Simulation summary

r2SCAN+SOC run on HfTiN in Cmmm, under uniaxial strain of -2.4% in the [010] direction finished: electronic density of states near the Fermi level (within about 0.2 eV) = 0.405 states/eV per atom
DFT (LDA) run on SnSi3C6 in R3m (remark: doubtful: it includes the strain energy of another functional's geometry) finished: E_f = 0.90 eV atom⁻¹